With r²SCAN+rVV10, we obtain for monoclinic KBi2CuS4 in No. 12 a density of 5.47 g/cm³, an energy above competing phases of 40 meV/atom and a cohesive energy of 3.43 eV/atom.
Calculations on Sr2Au3Hg in P-6m2 with r2SCAN yield a density of 10.16 g/cm³ and a states at Fermi level of 0.467 per eV per atom.
Calculations on orthorhombic hafnium disulphide in No. 62 with r²SCAN+rVV10 yield a density of 7.61 g/cm³, an energy above competing phases of 193 meV/atom and a cohesive energy of 5.89 eV/atom. Experiment gives HfS2 (hexagonal, P-3m1) a density of 6 g/cm³.
With optB86b-vdW, we obtain for tetragonal AcBiTe in No. 129 a density of 8.96 g/cm³, an energy above competing phases of -80 meV/atom and a states at Fermi level of 0.19 per eV per atom.
With r2SCAN, we obtain for trigonal CsRbK2(O2)2 in No. 164 a density of 3.63 g/cm³, an energy above competing phases of 37 meV/atom and a cohesive energy of 2.92 eV/atom.
Calculations on tetragonal CsTiI3 in No. 140 with r²SCAN+rVV10 yield a density of 4.80 g/cm³ and a cohesive energy of 3.24 eV/atom.
Calculations on orthorhombic KTe3 in No. 38 with r²SCAN+rVV10 yield a density of 5.04 g/cm³, a cohesive energy of 2.54 eV/atom and a states at Fermi level of 0.268 per eV per atom.
Calculations on tetragonal Sn2OS in No. 129 with optB86b-vdW yield a density of 5.36 g/cm³ and an energy above competing phases of 57 meV/atom.